Simulation summary

Formula  Symmetry  System  Theory  Remark  Result
monoclinic InGaZnO4  P2/m, #10  Re replacing Ga (ReGa), ordered cations, ground-state configuration in each charge state  DD-r2SCAN  not checked against measurements  relaxation volume ΔV_rel of the +4 charge state, Fermi energy at the valence band edge 22.1 Å^3; defect relaxation volume in charge state +4 at EF = E_CBM 36.8 Å^3; ∂E^f/∂ε_biax, (001) plane, tensile ε > 0, q = +4, EF = VBM 69 meV/%; formation energy strain slope, uniaxial tension ∥ [100], q = +4, EF − E_VBM = 0 -25 meV/%
the gas-phase dissociative ionization e⁻ + CuCp(NH3) → Cu(NH3)⁺ + Cp + 2 e⁻  -  -  ωB97M-V//ωB97X-D3(BJ)  not checked against measurements  thermochemical threshold at 0 K 8.95 eV
SiCl2CH3(ads) → CH3(ads) + SiCl2(ads) on Mo3Si(110) with Si termination  -  -  RPBE//rev-vdW-DF2  -  activation energy (Ea) relative to the adsorbed reactant state 1.14 eV
the aqueous half-reaction [FeF(H2O)5]²⁺ + e⁻ ⇌ [FeF(H2O)5]⁺  -  -  PBE0-D3(BJ)/SMD//B3LYP-D4 with 12 explicit outer waters  the method's mean absolute error on like measurements is 0.19 V  standard potential E° vs. SHE 0.94 V
orthorhombic TiSi  Pnma, #62  off-center F on Si's site  LAK + defect scattering theory  not checked against measurements; only the initial slope, as a whole at.% may add far less  orientationally averaged specific residual resistivity (dilute limit) 93.8 μΩ cm per at.%
decomposition of the HBr adsorbate to Br and H adatoms on silicon-terminated Mo5Si3(110)  -  -  rev-vdW-DF2  not checked against measurements  ΔE of reaction with adsorbates at infinite separation -2.02 eV
reaction Rh(cod)(Cp)* + O* → Rh(cyclo[CH2CH2CHCHCH2CHCHCH])(Cp)* + OH* on Rh(111)  -  cod: 1,5-cyclooctadiene  r2SCAN+rVV10//rev-vdW-DF2  this method puts whole depositions too far uphill; a bond is so stretched that an adsorbate may be little more than its pieces; the slab's lower magnetic state isn't used  ΔE of reaction with adsorbates at infinite separation -1.53 eV
As dangling bond (backed by one As, one Ga and one In) with O in place of the As near the interface of Al2O3 on As-terminated In0.5Ga0.5As(001)  -  0.9 Å beneath the top (001) surface of In0.5Ga0.5As, As-terminated, in contact with Al2O3, interface 1  HSE06  one site in one model; one charge is only metastable; includes a wider rearrangement of the stack; this method missed its lab check  (-1/-2) charge transition level above the VBM of In0.5Ga0.5As -0.09 eV
wurtzite AlN  -  Se replacing N (SeN), defects of charge +1 at 1×10²⁰ cm⁻³, no scattering by free electrons or holes, mean over crystal directions  PBEsol (partly with r2SCAN force constants) + T-matrix and Boltzmann transport  the same calculation in r2SCAN missed its lab check on dopants that give free carriers; the defect's scattering is probably a little low  phonon heat conductivity at a temperature of 200 K 164 W m-1 K-1; phonon heat conductivity at a temperature of 400 K 95.0 W m-1 K-1; phonon heat conductivity at a temperature of 600 K 69.1 W m-1 K-1
P21/c ZrO2 with 3.12% of the cations replaced by Co, charge-balanced by O vacancies at 1.56% site concentration  -  zero stress, one Zr31CoO63 special quasirandom structure (SQS)  r2SCAN+rVV10  -  average QTAIM atomic charge of Co 1.36 e; average QTAIM atomic charge of Zr 2.68 e; average QTAIM atomic charge of O -1.34 e
one Cl atom replacing one O atom in a-Ga2O3  -  O site, originally CN = 3 with r(O–Ga) = 1.81, 1.89, 1.90 Å  HSE06 (relaxed in HSE06)  a learned potential made the glass; not checked against measurements; one site in one model  ΔE for filling V_O with ½Cl2 (q = 0 → +1, EF = E_CBM, negative if favorable) -0.11 eV; ΔE for filling V_O with ½Cl2 (q = +2 → +1, EF = E_CBM, negative if favorable) -3.20 eV
bare Ru(0001)  -  reaction Ru(EtCp)(dmpd) → C14H19Ru* + H* (by C-H scission; Ru(EtCp)(dmpd) = (2,4-dimethylpentadienyl)(ethylcyclopentadienyl)ruthenium) at a full inhibitor layer of 3-hexyne (bound by hexyne → C6H9* + ½ H2; 3.2 per nm²), 1.57 nm² cell  r2SCAN+rVV10  -  QTAIM charge of the reacting Ru atom at the transition state 0.10 e; QTAIM charge of the reacting C atom at the transition state -0.16 e; QTAIM charge of the reacting H atom at the transition state -0.10 e
gaseous Ga(OMe)3⁺  -  doublet, rearranged, cation of: trimethoxogallium  ωB97X-D3(BJ)  -  Ga Hirshfeld charge 0.83 e; Hirshfeld spin density on Ga 0.04
amorphous carbon-doped silicon oxide (SiCOH) with a methyl/Si molar ratio of unity (represented by Si22C22O33H66)  -  one triplet O2 molecule  r2SCAN+rVV10  not checked against measurements; the glass is a bond-switching model; the search can miss sites where the gas takes an electron or reacts  incorporation energy at the lowest-energy site (relative to the isolated gas species, negative if bound, median of 5 supercells) -0.23 eV; energy of solution from the free gas into the most stable site, zero-point energy included (negative if bound, median of 5 simulation cells) -0.21 eV
diamond cubic Si  -  Ag at an interstitial site (Ag_i), defects of charge +1, ignoring scattering from mobile carriers  HSE06 (partly with r2SCAN force constants) + T-matrix and Boltzmann transport  the same calculation in r2SCAN missed its lab check on dopants that give free carriers; rough, as it's largely extrapolated to long waves  lattice thermal conductivity (LTC) with 1 × 10^21 defects/cm^3 at T = 300 K 21.1 W m-1 K-1
amorphous SiO2 with 4.1 OH groups/nm²  -  surface O atom (bonded to N of the adsorbate; 0.3 Å above the adsorbate-free surface's top heavy atom) beside reacted NF3 (split into FNO (with O from the slab, with no bond to the surface) and 2 × F (on Si)), areal coverage of 0.69 per square nanometer  r2SCAN ΔSCF on r2SCAN+rVV10 geometries  its lab check passed, but had no case like this; one small patch, and a learned potential made the glass; the surface is metastable, as it has a lower form; other products may be lower; less sure, as electrons probably drifted into a level that the hole pulls down  binding energy Eb of the oxygen 1s level with respect to the vacuum level of the surface without adsorbates (calibrated to one measured line) 542.49 eV; O 1s chemical shift referenced to the substrate's own O 1s line 4.29 eV; final-state term of ΔEB(O 1s) relative to the substrate peak -0.45 eV